Calculated properties

Q: What does PET-OMAD-S (machine-learned potential) give for CaZnP (C2/m)?
A: The cell volume per atom is 20.5 Å³/atom.

Task: estimate the r2SCAN result for the barium silver tin arsenide Ba2Ag4SnAs3 (P-4m2, no. 115).
Answer: cell volume per atom 24.2 Å³/atom

Task: estimate the PBEsol result for WPd2Au2 intermetallic (Cm, no. 8).
Answer: cell volume per atom 15.5 Å³/atom

Task: estimate the PBEsol result for Cu2ZnIn2Se4S (Cm).
Answer: cell volume per atom 23.0 Å³/atom

Task: estimate the PBEsol result for Cd4MgSeTe4 (P1, no. 1).
Answer: cell volume per atom 32.8 Å³/atom

Q: What does SevenNet-0 (machine-learned potential) give for Ir2O2F3 (C2/c, no. 15)?
A: The cell volume per atom is 12.2 Å³/atom.

Q: What does LDA give for the titanium silicide TiSi (Cmmm, no. 65) (remark: doubtful: a label or description may not fit the structure that was computed)?
A: The cell volume per atom is 13.8 Å³/atom.

Q: What does r2SCAN give for Ti2Nb4Mo8AlAg (C2/m)?
A: The cell volume per atom is 16.2 Å³/atom.